First-principles data

formula & system & method & remark & result \\
\hline
amorphous In-Ga oxide (In:Ga = 1:1) & O atom (bonded to 1 In and 2 Ga; 3.73 Å from the defect) at interstitial H (charge -1; as a hydroxyl; nearest metals Ga at 2.3 Å, In at 2.5 Å, In at 2.8 Å, In at 3.1 Å and In at 3.4 Å) & LAK on r2SCAN geometries & such values missed their lab check; a learned potential made the glass; metals trap two of the electrons, and in HSE06 such forms are almost never as stable as charge +1; includes a lasting rearrangement of the glass & ¹⁷O C_Q 5.95 MHz \\
Al(N(CH3)2)Cl2 adsorbed on Al-terminated γ-TiAl(110) & - & rev-vdW-DF2 & - & longest aluminum-chlorine bond length in the adsorbate 2.38 Å \\
amorphous mixed oxide of indium, gallium and zinc in the atomic proportions 2:1:3 & In atom (bonded to 5 O at 2.01 to 2.32 Å), undefected host, quenched structure no. 2 & r2SCAN with semicore states & such values missed their lab check, which had only other elements; a learned potential made the glass & indium-115 quadrupolar coupling C_Q 258 MHz \\
Si(110), with one H on each top Si atom & surface Si atom (bonded to 3 Si, and to C of the adsorbate; level with the adsorbate-free surface's top heavy atom) beside reacted CF2 (turned into CHF2 (with H from the slab, on Si)), coverage 0.80 per nm² & r2SCAN ΔSCF on r2SCAN+rVV10 geometries & other products may be lower & Si 2p3/2 core-electron binding energy (CEBE) from the adsorbate-free substrate's vacuum level on a scale anchored to one measured line 104.18 eV; binding energy offset of the silicon 2p3/2 photoemission peak from the substrate's own peak 0.29 eV; Si 2p3/2 initial-state shift vs. the substrate line 0.00 eV; final-state term of ΔE$_B$(Si 2p3/2) relative to the substrate peak 0.29 eV \\